Computed values

r2SCAN predicts that SrAuSi in Pmma has an electron-phonon coupling constant λ of 0.324 and an electronic mean free path at T = 300 K of 10.56 nm.
In the lab, unstrained W (Im-3m) shows an electron–phonon coupling constant of 0.26 (femtosecond pump-probe reflectivity). r2SCAN predicts that W (tungsten) (under uniaxial strain of +1.5% in the [110] direction) has an electron-phonon coupling constant λ of 0.258 and an electronic mean free path at T = 300 K of 19.05 nm.